[DFT (LDA)] Sn2Si4C5Ge (Pm), +1% uniaxial strain along [100]: DOS near EF (about ±0.4 eV) = 0.086 states/eV per atom